DFT results

P on Zr's site in amorphous Zr41Si11N48, mean over sites
functional: RPBE on r2SCAN geometries
remark: not checked against measurements; a learned potential made the glass; some hops don't start from their lowest state; sites were chosen for an easy hop of the host's atom
hopping barrier to a neighbouring vacant Zr site: 0.99 eV